β-beryllia, uniaxially strained by -2% along [100]; GGA-PBEsol; hole conductivity effective mass (directional harmonic mean) 1.442 m_e; energy relative to the unstrained structure 2.518 meV atom⁻¹; stress along the uniaxial loading direction (positive for tension) -5.167 GPa